Computed values

wurtzite AlN with Zn on 8.33% of the cation sites and Hf on 8.33% of the cation sites, (0001) film at 0% biaxial strain, one quasi-random Al40Zn4Hf4N48 cell / r2SCAN (remark: not checked against measurements) / longitudinal sound velocity v_33^D: 9.01 km s⁻¹
wurtzite AlN with B on 4.17% of the cation sites and Y on 4.17% of the cation sites, stress-free, one quasi-random Al44B2Y2N48 cell / PBEsol / longitudinal sound velocity v_33^D: 10.39 km s⁻¹